DFT results

amorphous In-Ga-Zn oxide (In:Ga:Zn = 2:3:1), Ga atom (bonded to 4 O; 2.82 Å from the defect) at interstitial H (charge +1; as a hydroxyl; nearest metals Ga at 2.5 Å, In at 2.6 Å, Zn at 2.7 Å, In at 2.8 Å and Ga at 2.8 Å) / r²SCAN (remark: such values missed their lab check; a learned potential made the glass; the sign means little, as η is near 1) / ⁷¹Ga C_Q: -21.5 MHz / quadrupole asymmetry parameter η: 0.96
the gas-phase dissociation Sc(allyl)3⁻ → Sc(allyl)2 + allyl⁻ / ωB97M-V//ωB97X-D3(BJ) (remark: not checked against measurements) / fragmentation energy at 0 K: 2.89 eV
Ga$_{3}$AlP$_{4}$ in P-43m, no. 215, Pt in an interstitial position, an ordered alloy, with the pure elements as reservoirs / HSE (remark: a lower state may be missing; a hybrid suits this metal reservoir poorly; not checked against measurements) / defect formation enthalpy with the Fermi energy at midgap: 1.61 eV / lowest-formation-energy charge state at midgap: 0.00 e / E$_{f}$(q = +1, E$_{F}$ = E$_{VBM}$): 1.13 eV / E$_{f}$(q = 0, E$_{F}$ = E$_{VBM}$): 1.61 eV
Zn₁ on bare wurtzite ZnO(10-10) / transition-state theory on r2SCAN+rVV10 (remark: this method missed its lab check on barriers) / rate constant k$_{hop}$(25 °C) per path, second easiest direction: 1200 s⁻¹ / rate constant k$_{hop}$(100 °C) per path, second easiest direction: 100000 s⁻¹ / rate constant k$_{hop}$(250 °C) per path, second easiest direction: 1.7e+07 s⁻¹ / rate constant k$_{hop}$(400 °C) per path, second easiest direction: 2.9e+08 s⁻¹